## dissociation of adsorbed SiHCl₂ into SiHCl* and Cl* on Si-terminated C54 TiSi₂(111)
harmonic transition-state theory on rev-vdW-DF2 results
remark: this method missed its lab check on barriers
log10 of the forward rate constant in s⁻¹ at 200 °C: 10.8
log10 of the forward rate constant in s⁻¹ at 300 °C: 11.1
log10 of the forward rate constant in s⁻¹ at 400 °C: 11.3
300 °C reverse rate constant per site at unit coverages, log10(k/s⁻¹): 10.5

## F in place of one W atom 4.6 Å below the W(100) surface, F relaxes off the site
r2SCAN+rVV10 on rescaled rev-vdW-DF2 geometries results
remark: the same calculation in rev-vdW-DF2 missed its lab check on pure metals
E_f(F_W) vs. HF(g) − 0.5 H₂(g) and solid W: 5.20 eV

## O interstitial at the coincidence-site-lattice interface between NiAl(110) and Si-terminated 3C-SiC(111), most stable site, one solute atom per 1.16 nm², matched at 10:14 surface cells, rotated by 10.9°, SiC strained by 1.4% and -0.6%
r²SCAN results
remark: an idealized interface, with no sites tried inside the SiC
minimum O-Si distance from the solute: 1.68 angstrom
minimum O-Al distance from the solute: 1.85 angstrom
minimum O-Ni distance from the solute: 2.08 angstrom
Bader charge on the O solute atom: -1.75 e
Hirshfeld magnetic moment on the O solute atom: 0.00 μB
Voronoi volume of the O solute: 9.6 Å3

## Mg substituting for Si at the (110) twin boundary in MnP-type NiSi, 1.47 solute atoms per nm²
LAK + Landauer transport results
remark: the same calculation in r2SCAN missed its lab check on pure metals' clean boundaries; may not be converged
solute-induced increase in specific grain boundary resistance: 0.12 fΩ m²
resistance–area product (RA): 1.31 fΩ m²
mean electron reflectivity: 44.0 %
G/A (Landauer): 0.3359 ×10¹⁵ S/m²

## gaseous GaCl(OH)2⁺, doublet, cation of: chlorodihydroxogallium
ωB97X-D3(BJ) results
minimum hydroxo ligand spin population (Hirshfeld): 0.01
maximum Hirshfeld spin population (α − β) of one coordinated OH group: 0.96

## SiO adsorbed on Al-terminated γ-TiAl(110)
detailed balance with unit sticking on rev-vdW-DF2 results
remark: this method missed its lab check on binding energies; some starts fell apart, so it may be short-lived
log10 k_des (s⁻¹) at 200 °C: -15.1
log10 k_des (s⁻¹) at 300 °C: -9.6
log10 k_des (s⁻¹) at 400 °C: -5.7

## hydroxylated m-ZrO₂(1̄11) with 4.5 bridging OH/nm², reaction OH* + BuPO3H2 → O2P(OH)Bu* + H2O (BuPO3H2 = butylphosphonic acid), 1.33 nm² cell, gas at 10 Pa
transition-state theory on rev-vdW-DF2//r2SCAN+rVV10 results
remark: this method missed its lab check on sticking probabilities; an upper limit; includes a rearrangement of the surface; no saddle was found; with estimated vibrations
log10(r_net / s⁻¹) per site at 150 °C, competing reactions neglected: 4.3
log10(r_net / s⁻¹) per site at 250 °C, competing reactions neglected: 4.3
log10(r_net / s⁻¹) per site at 350 °C, competing reactions neglected: 4.3
log10(r_net / s⁻¹) per site at 450 °C, competing reactions neglected: 4.2

## cubic MgO in Fm3̄m, in tension along [110], other stresses relaxed
r²SCAN results
interatomic distance of the most elongated Mg-O neighbor pair at 0% strain in tension: 2.098 angstrom
interatomic distance of the most elongated Mg-O neighbor pair at 1% strain in tension: 2.108 angstrom
interatomic distance of the most elongated Mg-O neighbor pair at 2.5% strain in tension: 2.123 angstrom
interatomic distance of the most elongated Mg-O neighbor pair at 5% strain in tension: 2.150 angstrom
interatomic distance of the most elongated Mg-O neighbor pair at 7.5% strain in tension: 2.178 angstrom
interatomic distance of the most elongated Mg-O neighbor pair at 10% strain in tension: 2.207 angstrom

## OH-terminated m-HfO₂(1̄11) (terminal OH: 2.3 nm⁻², bridging OH: 2.3 nm⁻²), surface Hf atom (bonded to 6 O, and to O of the adsorbate; 1.8 Å below the adsorbate-free surface's top heavy atom) beside intact adsorbed BuPO3H2, coverage 0.76 per nm²
r2SCAN ΔSCF on r2SCAN+rVV10 geometries results
remark: its lab check passed, but had no case like this; its calibration, in a metal, may not carry over; at best metastable, as a reacted form is lower; less sure for a transition metal in a compound
binding energy E_b of the hafnium 4f7/2 level with respect to the vacuum level of the surface without adsorbates (calibrated to one measured line): 21.45 eV

## amorphous In-Ga-Zn oxide (In:Ga:Zn = 1:3:2), In atom (neighbours O at 2.10, 2.10, 2.10, 2.15 and 2.27 Å; nearest metal Ga at 2.98 Å; 4.73 Å from the defect) at an O vacancy (charge +1; the missing O was bonded to 1 In and 2 Ga; nearest metals In at 2.1 Å, Ga at 2.1 Å, Ga at 2.8 Å, Ga at 3.2 Å and Ga at 3.3 Å)
HSE06 on r2SCAN geometries results
remark: a learned potential made the glass; it may ionize in a larger cell; this form is never the stable one in HSE06
s-like net spin within the atom's PAW radius: 0.009 electrons
on-site p spin magnetisation within the PAW radius: 0.003 electrons
spin-up minus spin-down d occupation in the atom's PAW sphere: 0.001 electrons

## H-covered CoSi₂(110) surface with Co/Si termination (atomic H adlayer), 1.21 nm² cell
rev-vdW-DF2 results
φ (coverage 0.8 nm⁻²): 5.06 eV
mean atoms-in-molecules (Bader) net charge per adsorbate at 0.8 per square nanometre: -0.48 e
φ (coverage 4.9 nm⁻²): 4.97 eV
mean atoms-in-molecules (Bader) net charge per adsorbate at 4.9 per square nanometre: -0.46 e
φ (coverage 7.4 nm⁻²): 4.97 eV
mean atoms-in-molecules (Bader) net charge per adsorbate at 7.4 per square nanometre: -0.47 e

## bare (0001) face of ruthenium, dichlorobis(cyclopentadienyl)hafnium adsorbed on a full inhibitor layer of bis(dimethylamino)dimethylsilane (bound by SiMe2(NMe2)2 → SiC6H17N2* + ½ H2; 1.9 per nm²), less one molecule per cell,, 1.57 nm² cell
optB88-vdW//r2SCAN+rVV10 results
remark: not checked against measurements
molecular adsorption energy (negative if bound): -1.32 eV

## unimolecular decomposition of TaCl₄Br(g) to TaCl₃Br(g) and Cl(g)
ωB97M-V//ωB97X-D3(BJ) results
remark: not checked against measurements
0 K bond dissociation energy: 3.49 eV

## amorphous Ga-Zn oxide (Ga:Zn = 2:1), Ga atom (bonded to 5 O; 3.75 Å from the defect) at interstitial H (charge -1; as a hydroxyl; nearest metals Zn at 2.6 Å, Zn at 2.6 Å, Zn at 2.6 Å, Zn at 2.7 Å and Zn at 2.7 Å)
r²SCAN results
remark: not checked against measurements; a learned potential made the glass; metals trap two of the electrons, and in HSE06 such forms are almost never as stable as charge +1; includes a lasting rearrangement of the glass; without the cell's charged background, about 0.2 eV higher per unit of positive charge; with the core hole its sign may differ
initial-state gallium 1s core-electron binding energy minus its mean value in the film without defects: -0.41 eV
initial-state gallium 1s core-electron binding energy minus that of the same atom without the defect: 0.02 eV

## the gas-phase dissociation SnMe(NMe2)2 → Sn(NMe2)2 + CH3
ωB97M-V//ωB97X-D3(BJ) results
remark: not checked against measurements
0 K bond dissociation energy: 0.96 eV

## SiCl₄/Si(111):F, with each top-layer Si bonded to a single F, coverage 0.87 per nm², intact
CCSD(T)-corrected RPA+rSE//r2SCAN+rVV10 results
remark: not checked against measurements; an idealized termination
binding energy to the surface (negative if bound): -0.25 eV